We ran DFT-PBEsol on HfVS4 in I-4 (antiferromagnetic order between adjacent (110) planes) and found that its crystallographic density D_x is 4.107 g/cm^3 and its avg. NN distance r_NN is 2.225 Å.